Computed values

According to GGA-PBEsol, Se substituting for P (next to 3 Al and 1 Ga) in GaAlP2 in P3m1 (1 in 18) has a substitution energy of 0.53 eV.
According to r2SCAN+rVV10, LiOsO₃ (lithium osmate) in R3̄c, No. 167 has an average volume per atom of 9.7 Å^3/atom.